Within RPBE//rev-vdW-DF2, CH3CH(CH3)NC(CH3)(O)NCH(CH3)CH3(a) → CH3CH(CH3)NC(CH3)(O)NC(CH3)CH3(a) + H(a) on the Co(0001) facet (remark: not checked against measurements) is found to have a surface reaction energy ΔE, each adsorbate in its own cell of -0.51 eV. Within r2SCAN+rVV10//rev-vdW-DF2, the splitting of CHNH2* into NH2* and CH* on the (010) face of NiSi terminated by nickel and silicon (b the shortest axis, c the longest) (remark: not checked against measurements) is found to have a surface reaction energy ΔE, each adsorbate in its own cell of -0.61 eV. Within RPBE//r2SCAN+rVV10, the reaction BuCCH → C6H9* + H* (by C-H scission, with the H going to the surface's N; BuCCH = 1-hexyne) on bare (100) face of TiN (1.16 nm² periodic slab model) (remark: not checked against measurements) is found to have a reaction energy with the products still adsorbed, referenced to the separated reactants of 0.94 eV. CH2_ad → CH_ad + H_ad on PtSi (011) (Si-terminated, axes b < a < c) was studied in optB88-vdW//rev-vdW-DF2 (remark: not checked against measurements; the surface itself rearranges), where its surface reaction energy ΔE, each adsorbate in its own cell equals 0.41 eV. Within rev-vdW-DF2, the reaction CH3CH* + O* → CH2CH* + OH* on Cu(111) (remark: not checked against measurements) is found to have a surface reaction energy ΔE, each adsorbate in its own cell of -0.43 eV. Within rev-vdW-DF2, dissociation of adsorbed AlCl2F into AlCl2* and F* on Al-terminated Al3Ta(110) (remark: this method puts whole depositions too far uphill) is found to have a surface reaction energy ΔE, each adsorbate in its own cell of 0.73 eV. Within RPBE//r2SCAN+rVV10, the reaction O-H* + O-Zr(NMe2)3* → (O)2Zr(NMe2)2* + HNMe2 (later ligand exchange; following O-H* + Zr(NMe2)4 → O-Zr(NMe2)3* + HNMe2; the grafted Zr is bonded to one O of the surface) on amorphous SiO2 with 4.1 OH groups per square nanometer (1.45 nm² simulation cell) (remark: not checked against measurements; one patch of a glass that a learned potential made) is found to have an E_rxn to the isolated products, best site sampled of -0.57 eV. Within rev-vdW-DF2, the reaction IrO(EtCp)* → IrO* + (EtCp)* on Ir(111) (remark: this method puts whole depositions too far uphill) is found to have a surface reaction energy ΔE, each adsorbate in its own cell of -0.60 eV. Within r2SCAN+rVV10//rev-vdW-DF2, the MoSi2(10-11) surface reaction SiClI2* → SiI2* + Cl* (hexagonal crystal structure, Si-terminated slab) (remark: not checked against measurements; the surface itself rearranges) is found to have a surface reaction energy ΔE, each adsorbate in its own cell of -0.79 eV. Within r2SCAN+rVV10//rev-vdW-DF2, the reaction Al(CH3)* + H* → Al* + CH4* on Rh(111) (remark: this method puts whole depositions too far uphill; the slab's lower magnetic state isn't used) is found to have a surface reaction energy ΔE, each adsorbate in its own cell of 0.74 eV. Within PBE0-D3(BJ) on r2SCAN+rVV10 geometries, the reaction Al-O + H2O → Al-OH + H-O of one molecule with one Al-O bond in amorphous phase of HfAl2O5 (single typical site, bond length 1.75 Å, target Al coordination: 4 O, leaving O coordination: 1 Al and 2 Hf, angles to the bond at O: 96°, 126°) (remark: the same calculation in r2SCAN+rVV10 missed its lab check on reaction energies; a learned potential made the glass; other bonds change too; the search is unsure in glasses with a metal; the attacked bond doesn't fully break; includes a lasting rearrangement of the glass) is found to have a reaction energy relative to the gas-phase molecule and the pristine glass (negative = exothermic) of 0.47 eV. Within r2SCAN+rVV10, the reaction AlMe2(OiPr) → AlMe(OiPr)* + Me* (AlMe2(OiPr) = isopropoxodimethylaluminium) at a full inhibitor layer of butanethiol (bound by BuSH → C4H9S* + ½ H2; 5.7 per nm²), less one molecule per cell, on bare Ru(0001) (1.57 nm² cell) (remark: not checked against measurements) is found to have a reaction energy with the products still adsorbed, referenced to the separated reactants of -1.41 eV. The reaction O-H* + Hf(NEtMe)4 → O-Hf(NEtMe)3* + HNEtMe (Hf(NEtMe)4 = tetrakis(ethylmethylamido)hafnium) at a full inhibitor layer of aniline (bound by aniline + OH* → C6H6N* + H2O; 4.2 per nm²), less one molecule per cell, on amorphous HfO2 with 6.7 OH per nm² (1.19 nm² cell) was studied in rev-vdW-DF2//r2SCAN+rVV10 (remark: not checked against measurements; a surface atom is drawn up, over an unknown barrier; one patch of a glass that a learned potential made), where its reaction energy with the products still adsorbed, referenced to the separated reactants equals -0.26 eV and its ΔE_rxn (separated reactants → separated products) equals 0.55 eV. The reaction Sn (adatom) + Si (top layer) → Sn (top layer) + Si (adatom) (an adatom's exchange into the top layer) on clean Si(001)-2×1, strained by −1.5% in its plane (2.29 nm² cell) was studied in rev-vdW-DF2//r2SCAN+rVV10 (remark: not checked against measurements; a bare dimer is flat rather than buckled in some state), where its energy of the products relative to the reactants equals 0.25 eV. Within RPBE//rev-vdW-DF2, CH3C(O)2CHC(C)O(a) → CH3C(O)2CC(C)O(a) + H(a) on the Mo(110) facet (remark: not checked against measurements) is found to have a surface reaction energy ΔE, each adsorbate in its own cell of 0.22 eV. Al(C2H5)(ads) → Al(ads) + C2H5(ads) on RhAl(110) with mixed Al/Rh termination was studied in rev-vdW-DF2 (remark: this method puts whole depositions too far uphill), where its surface reaction energy ΔE, each adsorbate in its own cell equals 0.88 eV. Within PBE0-D3(BJ) on r2SCAN+rVV10 geometries, the reaction Si-Si + H2O → Si-OH + H-Si of one molecule with one Si-Si bond in non-crystalline SiOₓ of composition x = 1.5 (Si44O66 cell) (one typical site, d(Si–Si) = 2.33 Å, attacked Si bound to 3 O + 1 Si, leaving Si to 1 O + 3 Si, ∠(attacked–leaving–neighbor) = 104°, 108°, 114°) (remark: the same calculation in r2SCAN+rVV10 missed its lab check on reaction energies; the glass is a bond-switching model) is found to have a reaction energy relative to the gas-phase molecule and the pristine glass (negative = exothermic) of -0.44 eV. cyclo[C(C)CCHCHCH]* ⟶ CCHCHCHCC* on Al3Sc(111) with mixed Al/Sc termination was studied in RPBE//rev-vdW-DF2 (remark: not checked against measurements), where its surface reaction energy ΔE, each adsorbate in its own cell equals 0.32 eV. The reaction Ta(NtBu)(NMe2)3 → Ta(NtBu)(NMe2)2* + NMe2* (Ta(NtBu)(NMe2)3 = (tert-butylimido)tris(dimethylamido)tantalum) on clean tungsten (110) surface (1.13 nm² periodic slab model) was studied in r2SCAN+rVV10 (remark: not checked against measurements), where its reaction energy with the products still adsorbed, referenced to the separated reactants equals -4.91 eV. Within r2SCAN+rVV10//rev-vdW-DF2, the conversion of the SiCl2OC(CH3)(CHC(CH3)(O)) adsorbate to acetylacetonate and SiCl2 adspecies at the Si-terminated (111) face of CoSi2 (acac: acetylacetonate) (remark: not checked against measurements) is found to have a surface reaction energy ΔE, each adsorbate in its own cell of 0.62 eV. The reaction CH3* + H* → CH4(g) (recombinative desorption) at two bonded surface atoms (Ga-CH3 and As-H) on otherwise clean GaAs(110) surface (1.35 nm² simulation cell) was studied in HSE06-D3(BJ)//r2SCAN+rVV10 (remark: not checked against measurements), where its reaction energy with products at infinite separation equals -0.09 eV, its E_rxn, adsorbed final state, no desorption equals -0.31 eV and its ΔE_des of the gaseous product equals 0.23 eV. Within RPBE//r2SCAN+rVV10, the reaction O-H* + O-Hf(NMe2)3* → (O)2Hf(NMe2)2* + HNMe2 (later ligand exchange; following O-H* + Hf(NMe2)4 → O-Hf(NMe2)3* + HNMe2; the grafted Hf is bonded to two O of the surface) on hydroxylated m-ZrO2(-111), OH_br density = 4.5 nm⁻² (br = bridging) (1.33 nm² simulation cell) (remark: not checked against measurements; may be largely strain) is found to have a reaction energy with products at infinite separation of -0.32 eV, an E_rxn, adsorbed final state, no desorption of -0.18 eV and a ΔE_des of the gaseous product of -0.13 eV. Within optB88-vdW//rev-vdW-DF2, SiBr2Cl2* → SiBrCl2* + Br* on Si-terminated TiSi(210) (b < c < a) (remark: not checked against measurements) is found to have a surface reaction energy ΔE, each adsorbate in its own cell of -1.86 eV. CH3CH2CH2* dissociation to CH3CHCH2* + H* on Ni-terminated δ-Ni2Si(100) (cell axes ordered b < a < c) was studied in RPBE//rev-vdW-DF2 (remark: not checked against measurements), where its surface reaction energy ΔE, each adsorbate in its own cell equals -0.18 eV. Within RPBE//rev-vdW-DF2, the dissociation of adsorbed cyclo[CH(SiH2)CHCHCHCH] into adsorbed Cp and SiH2 on Si-terminated IrSi(011) (lattice parameters b < a < c) (remark: not checked against measurements) is found to have a surface reaction energy ΔE, each adsorbate in its own cell of 0.06 eV. Within rev-vdW-DF2//r2SCAN+rVV10, the reaction GeCl2(g) → GeCl2* (addition to dangling bonds; the Ge atom bridges the two sites) at the two atoms of one dimer (bare Si and bare Si) on otherwise H-covered Si(001)-2×1 (2.36 nm² cell) (remark: not checked against measurements) is found to have a reaction energy relative to the separated reactants of -1.49 eV. Within HSE06-D3(BJ)//r2SCAN+rVV10, the reaction Mo(C6H6)2 → Mo(C6H6)* + C6H6 on Cu2O(100) with 5.6 bridging OH per 100 Å² (model for the native oxide on copper) (1.43 nm² periodic slab model) (remark: not checked against measurements; a structure isn't fully relaxed; its electronic state is in doubt) is found to have a ΔE_rxn (separated reactants → separated products) of 0.61 eV. Within optB88-vdW//rev-vdW-DF2, the bond-breaking step that turns adsorbed SiHF2 into adsorbed SiF2 plus hydrogen adatom on Co/Si-terminated CoSi(100) (remark: not checked against measurements) is found to have a surface reaction energy ΔE, each adsorbate in its own cell of 0.12 eV. Within optB88-vdW//rev-vdW-DF2, the reaction NbCl5* + Si* → NbCl4* + SiCl* on Si-terminated NbSi2(10-12) (remark: this method puts whole depositions too far uphill) is found to have a surface reaction energy ΔE, each adsorbate in its own cell of -0.44 eV. Within HSE06-D3(BJ)//r2SCAN+rVV10, the reaction Ru(C6H6)(chd·H)* + H2 → RuH(C6H6)(chd·H)* + H* (with that H on an atom that held the fragment) on amorphous Si3N4 with 4.3 NH2 and 4.3 NH per nm², carrying the product of N-H* + Ru(C6H6)(chd) → N-Ru(C6H6)(chd·H)* (1.16 nm² periodic slab model) (remark: not checked against measurements; its edge-sharing tetrahedra may be unusually reactive; one patch of a glass that a learned potential made; the precursor's own reaction is doubtful; the slab has a lower form) is found to have a reaction energy with the products still adsorbed, referenced to the separated reactants of -0.53 eV. Within optB88-vdW//rev-vdW-DF2, MoOCl4* decomposition to MoOCl3* + Cl* over Mo/N-terminated β-Mo2N(001) (remark: this method puts whole depositions too far uphill) is found to have a surface reaction energy ΔE, each adsorbate in its own cell of -0.96 eV. Within RPBE//r2SCAN+rVV10, the reaction Cl* + H* → HCl(g) (recombinative desorption) at neighbouring atoms of two dimers in one row (Si-Cl and Si-H) on otherwise H-covered Si(001)-2×1, with one Sb atom just under the site (2.36 nm² cell) (remark: not checked against measurements) is found to have an E_rxn, adsorbed final state, no desorption of 1.84 eV.